We ran r2SCAN on CaLa2Se4 [I-42d] (remark: doubtful) and found that its harmonic mean of the directional hole effective masses is 0.747 m_e.
When ordered EuFe2P1.5As0.5 [Amm2] is calculated with PBE+U, the highest spin magnetic moment among all atomic sites is 6.710 μB.